1. amorphous HfO2 with 6.7 F atoms/nm², Cl atom (bonded to B) of intact adsorbed BCl3, coverage 0.84 per nm²: r2SCAN+rVV10 (remark: one small patch, and a learned potential made the glass; the surface is metastable, as it has a lower form) Cl–B bond length 1.79 Å, z − z(top heavy atom of the adsorbate-free surface) -0.9 Å
2. β-Si3N4(0001) with 6.0 OH and 6.0 NH per nm², Cl atom (bonded to B; one of 2 alike) of intact adsorbed BCl3, coverage 0.67 per nm²: r2SCAN+rVV10 (remark: the surface is metastable, as it has a lower form; a bond of the surface opens) Cl–B bond length 1.81 Å, z − z(top heavy atom of the adsorbate-free surface) 2.2 Å
3. AlN(10-10) slab with each top Al terminated by a single NH2 and each top N by a single H, Cl atom (bonded to B) of intact adsorbed BCl3, coverage 1.08 per nm²: r2SCAN+rVV10 Cl–B bond length 1.83 Å, z − z(top heavy atom of the adsorbate-free surface) 2.9 Å